First-principles data

compound	system	theory	remark	result
non-crystalline In-Ga oxide of metal composition In:Ga = 2:1	Ga atom (bonded to 4 O; to 5 O without the defect; 2.26 Å from the defect) at interstitial H (charge -1; as a hydroxyl; nearest metals Ga at 2.3 Å, In at 2.4 Å, In at 2.5 Å, In at 2.7 Å and In at 2.8 Å)	r²SCAN	such values missed their lab check; a learned potential made the glass; it may ionize in a larger cell; metals trap two of the electrons, and in HSE06 such forms are almost never as stable as charge +1	quadrupole coupling C_Q of ⁷¹Ga 9.3 MHz; field-gradient asymmetry η 0.71
non-crystalline Ga$_2$O$_3$	Ga atom (bonded to 4 O; to 5 O without the defect; 3.56 Å from the defect) at interstitial H (charge -1; as a hydroxyl; nearest metals Ga at 2.4 Å, Ga at 2.4 Å, Ga at 2.9 Å, Ga at 3.3 Å and Ga at 3.4 Å)	r²SCAN	such values missed their lab check; a learned potential made the glass; metals trap two of the electrons; includes a lasting rearrangement of the glass	quadrupole coupling C_Q of ⁷¹Ga 7.1 MHz; field-gradient asymmetry η 0.51
a-In–Ga–Zn–O with cation ratio In:Ga:Zn = 1:4:1	Ga atom (with a share of the trapped electrons; neighbours O at 1.83, 1.98 and 2.03 Å; nearest metal In at 2.71 Å; 1.55 Å from the defect) at an O vacancy (charge 0; the missing O was bonded to 1 In and 2 Ga; nearest metals In at 1.2 Å, Ga at 1.6 Å, Ga at 3.2 Å, Ga at 3.3 Å and Ga at 3.4 Å)	HSE06 on r2SCAN geometries	such values missed their lab check; a learned potential made the glass; includes a lasting rearrangement of the glass	quadrupole coupling C_Q of ⁷¹Ga -29.3 MHz; field-gradient asymmetry η 0.65
amorphous In-Ga oxide (In:Ga = 1:2)	Ga atom (bonded to 4 O at 1.83 to 1.90 Å), defect-free, quenched sample 7	r2SCAN with semicore states	such values missed their lab check; a learned potential made the glass	quadrupole coupling C_Q of ⁷¹Ga -25.2 MHz